Calculated properties

Within r2SCAN+U, ZnNiGeO4 (P4_122) is found to have a largest local moment of 1.68 μB, a μ_0M_s of 0.00 T and a magnetic energy difference ΔE = E_other − EFM (lowest-energy other order) of -3 meV per magnetic atom. Ba4Mn3TiO12 (R-3m) was studied in DFT (r2SCAN), where its largest local moment equals 2.45 μB, its μ_0M_s equals 0.00 T and its magnetic energy difference ΔE = E_other − EFM (lowest-energy other order) equals -52 meV per magnetic atom. beta-FeMoO4 was studied in r2SCAN+U+rVV10, where its largest local moment equals 3.45 μB, its μ_0M_s equals 0.00 T and its magnetic energy difference ΔE = E_other − EFM (lowest-energy other order) equals -1 meV per magnetic atom. Within hybrid DFT (HSE06), La24Al7VO48 (Cm) (remark: the magnetic order is undecided) is found to have a largest local moment of 1.43 μB and a μ_0M_s of 0.02 T. Within r2SCAN+U, spinel CdCr2Se4 is found to have a largest local moment of 3.04 μB, a μ_0M_s of 0.44 T and a magnetic energy difference ΔE = E_other − EFM (lowest-energy other order) of 18 meV per magnetic atom. Experimentally, it has a saturation magnetisation of 0.45 T (extrapolated to 0 K). Within DFT (r2SCAN), RbCeTe2 (R-3m) is found to have a largest local moment of 1.05 μB and a μ_0M_s of 0.00 T. Within DFT (r2SCAN), NdZn3V4O12 (Im-3) (remark: 4f moments left out; the magnetic order is undecided) is found to have a largest local moment of 1.09 μB, a μ_0M_s of 0.29 T and a magnitude of the spin polarization at the Fermi level of 100 %. Within DFT (r2SCAN), RbMn4Se8 (R-3m) (remark: the magnetic order is undecided) is found to have a largest local moment of 3.63 μB, a μ_0M_s of 0.39 T, a magnitude of the spin polarization at the Fermi level of 100 % and a magnetic energy difference ΔE = E_other − EFM (lowest-energy other order) of 0.0 meV per magnetic atom. PbFe2O(PO4)2 (Pmc2_1) was studied in r2SCAN+U, where its largest local moment equals 4.01 μB, its μ_0M_s equals 0.00 T and its magnetic energy difference ΔE = E_other − EFM (lowest-energy other order) equals -86 meV per magnetic atom. Within DFT (r2SCAN), La4Zn2N (Fd-3m) (remark: the magnetic order is undecided) is found to have a largest local moment of 0.08 μB, a μ_0M_s of 0.05 T and a magnitude of the spin polarization at the Fermi level of 19 %. Within r2SCAN+U, K2Ni3F8 (R-3m) (remark: the magnetic order is undecided) is found to have a largest local moment of 1.75 μB, a μ_0M_s of 0.36 T and a magnetic energy difference ΔE = E_other − EFM (lowest-energy other order) of 0.0 meV per magnetic atom. Within r2SCANh, CuHg8Zn7O16 (C2/m) (remark: the magnetic order is undecided) is found to have a largest local moment of 0.73 μB and a μ_0M_s of 0.00 T. Within r2SCAN+U, Ba24AlV7O40 (I-4m2) (remark: the magnetic order is undecided) is found to have a largest local moment of 0.72 μB, a μ_0M_s of 0.02 T and a magnetic energy difference ΔE = E_other − EFM (lowest-energy other order) of 0.0 meV per magnetic atom. Within DFT (r2SCAN), CrGe15Te8Se8 (P1) is found to have a largest local moment of 3.55 μB, a μ_0M_s of 0.06 T and a magnetic energy difference ΔE = E_other − EFM (lowest-energy other order) of 2 meV per magnetic atom. Within r2SCAN+U, Cu2MgV2O8 (P-1) is found to have a largest local moment of 0.67 μB, a μ_0M_s of 0.00 T and a magnetic energy difference ΔE = E_other − EFM (lowest-energy other order) of -1 meV per magnetic atom. Hf2Zr8MnBi5 (I422) was studied in DFT (r2SCAN), where its largest local moment equals 3.79 μB, its μ_0M_s equals 0.00 T, its magnitude of the spin polarization at the Fermi level equals 0.00 % and its magnetic energy difference ΔE = E_other − EFM (lowest-energy other order) equals -25 meV per magnetic atom. Ba2MnTiO6 (R-3m) was studied in r2SCAN+U, where its largest local moment equals 2.65 μB, its μ_0M_s equals 0.00 T and its magnetic energy difference ΔE = E_other − EFM (lowest-energy other order) equals -6 meV per magnetic atom. Within DFT (r2SCAN), Mn2Ni (I4/mmm) is found to have a largest local moment of 3.73 μB, a μ_0M_s of 0.00 T, a magnitude of the spin polarization at the Fermi level of 0.00 % and a magnetic energy difference ΔE = E_other − EFM (lowest-energy other order) of -137 meV per magnetic atom. Within DFT (r2SCAN), Ca2NiC (P-6m2) is found to have a largest local moment of 0.11 μB, a μ_0M_s of 0.04 T, a magnitude of the spin polarization at the Fermi level of 32 % and a magnetic energy difference ΔE = E_other − EFM (lowest-energy other order) of 8.2 meV per magnetic atom. GdRhTe (Pnma) was studied in DFT (r2SCAN) (remark: the magnetic order is undecided), where its largest local moment equals 7.04 μB, its μ_0M_s equals 1.25 T, its magnitude of the spin polarization at the Fermi level equals 70 % and its magnetic energy difference ΔE = E_other − EFM (lowest-energy other order) equals 1 meV per magnetic atom. Nb2Fe3Ir (P63/mmc) was studied in DFT (r2SCAN), where its largest local moment equals 2.71 μB, its μ_0M_s equals 0.00 T, its magnitude of the spin polarization at the Fermi level equals 0.00 % and its magnetic energy difference ΔE = E_other − EFM (lowest-energy other order) equals -64 meV per magnetic atom. Within DFT (r2SCAN), VNi2Pt (I4/mmm) is found to have a largest local moment of 0.74 μB, a μ_0M_s of 0.00 T, a magnitude of the spin polarization at the Fermi level of 0.00 % and a magnetic energy difference ΔE = E_other − EFM (lowest-energy other order) of -12.8 meV per magnetic atom. Sr2CuFeO6 (Fm-3m) was studied in DFT (r2SCAN), where its largest local moment equals 2.53 μB, its μ_0M_s equals 0.00 T and its magnetic energy difference ΔE = E_other − EFM (lowest-energy other order) equals -25 meV per magnetic atom. FeZn15Sn16Sb16As16 (P1) was studied in r2SCAN+rVV10, where its largest local moment equals 3.14 μB, its μ_0M_s equals 0.00 T and its magnetic energy difference ΔE = E_other − EFM (lowest-energy other order) equals -5 meV per magnetic atom.